Simulation summary

crystal & system & method & remark & result \\
\hline
(0001)-oriented β-Si3N4 surface exposing 6.0 Si-H sites/nm² and 6.0 NH sites/nm² & reaction BuSH → SBu* + H* (by S-H scission, opening one of the surface's Si-N bonds; BuSH = butanethiol), cell footprint 1.50 nm² & r2SCAN+rVV10 & - & H–N separation at the saddle point for the bond that forms 1.03 Å; S–Si separation at the saddle point for the bond that forms 2.41 Å; S–H separation at the saddle point for the bond that breaks 2.08 Å; N–Si separation at the saddle point for the bond that breaks 1.98 Å; lower bound for the imaginary normal-mode frequency of the first-order saddle point 103 cm⁻¹ \\
bare TiN(100) & reaction IiPr → C9H15N2* + H* (by C-H scission, with the H going to the surface's N; IiPr = 1,3-diisopropylimidazol-2-ylidene), 1.16 nm² cell & r2SCAN+rVV10 & crowded by its periodic images & H–N separation at the saddle point for the bond that forms 1.22 Å; C–H separation at the saddle point for the bond that breaks 1.54 Å; lower bound for the imaginary normal-mode frequency of the first-order saddle point 970 cm⁻¹ \\
amorphous SiO2 with 4.1 OH per nm² & reaction O-H* + SiH3(NSi2H6) → O-SiH3* + disilazane, 1.45 nm² cell & r2SCAN+rVV10 & one patch of a glass that a learned potential made; the slab has a lower form & H–N separation at the saddle point for the bond that forms 1.04 Å; Si–O separation at the saddle point for the bond that forms 2.31 Å; H–O separation at the saddle point for the bond that forms 1.17 Å; O-H interatomic distance at the TS geometry (shorter of two bonds broken in the reaction) 1.22 Å; oxygen–hydrogen distance in the transition state for the longer of the two such bonds broken in the reaction 1.85 Å; Si–N separation at the saddle point for the bond that breaks 1.86 Å \\
amorphous HfO2 with 6.7 OH/nm² & reaction O-H* + Ti(NMe2)4 → O-Ti(NMe2)3* + HNMe2 (Ti(NMe2)4 = tetrakis(dimethylamido)titanium), cell footprint 1.19 nm² & r2SCAN+rVV10 & one patch of a glass that a learned potential made; other bonds change too & H–N separation at the saddle point for the bond that forms 1.29 Å; Ti–O separation at the saddle point for the bond that forms 3.22 Å; O–H separation at the saddle point for the bond that breaks 1.20 Å; Ti–N separation at the saddle point for the bond that breaks 2.04 Å; lower bound for the imaginary normal-mode frequency of the first-order saddle point 711 cm⁻¹; ΔZPE‡ relative to the separated reactants 0.06 eV \\
amorphous InGaZnO4 with 6.9 OH/nm² & reaction O-SnMe(NMe2)2* + H2O → O-SnMe(NMe2)(OH)* + HNMe2 (co-reactant's ligand exchange; following O-H* + SnMe(NMe2)3 → O-SnMe(NMe2)2* + HNMe2; the grafted Sn is bonded to two O of the surface), cell cross-section 1.16 nm² parallel to the surface & r2SCAN+rVV10 & one patch of a glass that a learned potential made & TS distance between the H and N atoms that become bonded 1.41 Å; TS distance between the Sn and O atoms that become bonded 2.28 Å; transition-state interatomic distance of the O–H bond broken in the reaction 1.14 Å; transition-state interatomic distance of the Sn–N bond broken in the reaction 2.22 Å; lower bound on the size of the imaginary frequency along the reaction coordinate at the TS 545 cm⁻¹ \\
hydroxylated m-ZrO2(-111) with 4.5 bridging OH groups per nm² & reaction O-H* + O-Hf(NEtMe)3* → (O)2Hf(NEtMe)2* + HNEtMe (later ligand exchange; following O-H* + Hf(NEtMe)4 → O-Hf(NEtMe)3* + HNEtMe; the grafted Hf is bonded to two O of the surface), cell cross-section 1.33 nm² parallel to the surface & r2SCAN+rVV10 & - & TS distance between the H and N atoms that become bonded 1.37 Å; transition-state interatomic distance of the O–H bond broken in the reaction 1.16 Å; transition-state interatomic distance of the Zr–N bond broken in the reaction 3.31 Å; transition-state interatomic distance of the Hf–N bond broken in the reaction 2.21 Å; lower bound on the size of the imaginary frequency along the reaction coordinate at the TS 732 cm⁻¹ \\